First-principles data

With DFT-r2SCAN, we obtain for wollastonite (monocalcium silicate) [P-1] an average on-site IFC (Ca) of 142 N/m, an average on-site IFC (Si) of 752 N/m and an average on-site IFC (O) of 315 N/m.
With r2SCAN+U and HSE06, we obtain for orthorhombic lanthanum orthoferrite [Pnma] a position of the strongest infrared absorption band of 266 cm^-1, an intensity of the strongest infrared line of 687 km/mol, a total IR intensity of 5533 km/mol and a max. polar LO freq. of 650 cm^-1.
Calculations on n-type carriers in SrF4 [C2/m] with HSE06 + SOC (remark: The electrons are so heavy that they may hop rather than move in bands, which the calculation assumes) yield a S (600 K, doping 1e+18 cm⁻³) of -902 μV K⁻¹, a S (600 K, doping 1e+19 cm⁻³) of -704 μV K⁻¹, a S (600 K, doping 1e+20 cm⁻³) of -505 μV K⁻¹ and a S (600 K, doping 1e+21 cm⁻³) of -304 μV K⁻¹.
With r2SCAN + SOC, we obtain for electrons in SrSi2O5 [Cmce] a S (600 K, doping 1e+18 cm⁻³) of -483 μV K⁻¹, a S (600 K, doping 1e+19 cm⁻³) of -288 μV K⁻¹ and a S (600 K, doping 1e+20 cm⁻³) of -117 μV K⁻¹.
With r2SCAN + SOC, we obtain for valence-band holes in ZnHg3S4 [P-43m] (remark: The undoped crystal's own electrons and holes change the coefficient by 10 μV/K or more up to 10¹⁹ per cm³ at 600 K and up to 10¹⁹ at 900 K, and the second set's often at heavier doping and lower temperature too. Those values, of which some even have their sign reversed, hang on the gap, and on giving electrons and holes the same relaxation time. r2SCAN usually makes a gap too narrow. HSE06 gives these bands a gap of 1.04 eV) a (PF/τ)_max (300 K) of 17 ×10¹⁰ W/(m K² s), a (PF/τ)_max (600 K) of 46 ×10¹⁰ W/(m K² s) and a (PF/τ)_max (900 K) of 79 ×10¹⁰ W/(m K² s).
Calculations on BaVF4 [Cmcm] with r2SCAN+U (remark: has imaginary modes; without LO-TO splitting) yield a highest Γ-point phonon frequency of 570 cm^-1.
With DFT-r2SCAN, we obtain for BaBe2B2O6 [Fddd] (calculated at 600 K) a median mean free path Λ of thermal energy carriers of 2.5 nm, a median v_g of heat-carrying phonons of 2.8 km s⁻¹ and a median relaxation time of heat-carrying phonons of 1.2 ps.
With DFT-r2SCAN, we obtain for Li4CaB2O6 [Pnnm] a u_rms(Li) along a at 298 K of 0.120 Å, an rms displacement u_rms of Li along [010] at T = 298 K of 0.112 Å, a u_rms,∥c(Li, 298 K) of 0.113 Å, a u_rms(Ca) along a at 298 K of 0.081 Å, an rms displacement u_rms of Ca along [010] at T = 298 K of 0.094 Å and a u_rms,∥c(Ca, 298 K) of 0.077 Å.
Calculations on Ge2SiAs3 [C2/m] with r2SCAN+rVV10 (remark: without LO-TO splitting) yield a highest Γ-point phonon frequency of 427 cm^-1.
Calculations on tungsten digermanide [Pnma] with DFT-r2SCAN yield an energy below which phonons contribute half of the electrical resistivity at 77 K of 17 meV.
Calculations on FeYGe2O7 [C2/m] with r2SCAN+U and HSE06 yield a position of the strongest infrared absorption band of 719 cm^-1, an intensity of the strongest infrared line of 1186 km/mol, a total IR intensity of 8722 km/mol and a max. polar LO freq. of 898 cm^-1.
Calculations on PdCuF4 [P21/c] with DFT-r2SCAN (remark: without LO-TO splitting) yield a highest Γ-point phonon frequency of 554 cm^-1.
Calculations on Cu2Sr4O7 [P21/c] (calculated at 600 K) with DFT-r2SCAN yield a cutoff frequency for 50% of the phonon heat transport of 62 cm^-1 and a cutoff frequency for 90% of the phonon heat transport of 162 cm^-1.
With r2SCAN + SOC, we obtain for electrons in Ca2HfO4 [Pbam] a (PF/τ)_max (300 K) of 3.8 ×10¹⁰ W/(m K² s), a (PF/τ)_max (600 K) of 11 ×10¹⁰ W/(m K² s) and a (PF/τ)_max (900 K) of 20 ×10¹⁰ W/(m K² s).
With r2SCAN+U, we obtain for AlVO3 [P21/m] (remark: without LO-TO splitting) a highest Γ-point phonon frequency of 865 cm^-1.
With DFT-r2SCAN, we obtain for AuPdF5 [P-1] (calculated at 300 K) an ω at 50% κ_ph accumulation (100 nm grains) of 51 cm^-1 and an ω at 90% κ_ph accumulation (100 nm grains) of 202 cm^-1.